Calculated properties

Task: estimate the G0W0 with spin-orbit coupling result for rhombohedral LaRbSe2 (R-3m).
Answer: calculated Eg 3.50 eV